Simulation summary

4H-SiC, osmium dopant on a silicon site, 4H polytype, charge +1, spin 1/2, on the quasi-cubic site of Si, about Cs symmetry, nucleus: Si with 4 C at 1.87 to 1.90 Å, 3.14 Å from the atom with the most spin, mean of 2 alike | r2SCAN on HSE06 geometries (remark: the isotropic part lacks core polarization) | isotropic HFCC of ²⁹Si: -26.6 MHz | anisotropic HF interaction constant b for ²⁹Si (defined by A∥ = a + 2b): -3.48 MHz